tetragonal yttrium gold silicide (YAu2Si2) [No. 139] / DFT (LDA) (remark: without LO-TO splitting) / highest-frequency Γ mode without LO–TO splitting 499 cm-1